{"compound": "Na2MnCl4", "space_group": "Pbam", "method": "DFT-PBE", "net magnetic moment [μB per atom]": 0.71}
{"compound": "rutile CrO2", "space_group": "P42/mnm", "system": "+0.5% uniaxial strain along [001]", "method": "DFT-PBEsol", "net magnetic moment [μB per atom]": 0.67, "measured": "unstrained CrO2 (P42/mnm): saturation moment per atom 0.677 μB"}
{"compound": "Cr3SbO7", "space_group": "R3m", "method": "DFT (r2SCAN)", "net magnetic moment [μB per atom]": 0.82}
{"compound": "Ni3Pd3FeMn", "space_group": "Amm2", "system": "+1.5% strain applied along the [010] axis", "method": "DFT-PBEsol", "net magnetic moment [μB per atom]": 1.21}
{"compound": "Rh2FeCuF12", "space_group": "P-1", "method": "DFT-PBE", "net magnetic moment [μB per atom]": 0.44}
{"compound": "Hf2FeTlF11", "space_group": "C2/m", "method": "DFT (r2SCAN)", "net magnetic moment [μB per atom]": 0.27}
{"compound": "InMg2Mn", "space_group": "Fm-3m", "method": "DFT-PBE", "net magnetic moment [μB per atom]": 0.96}
{"compound": "CoLiO2", "space_group": "P4/mmm", "method": "LDA+U", "net magnetic moment [μB per atom]": 0.87}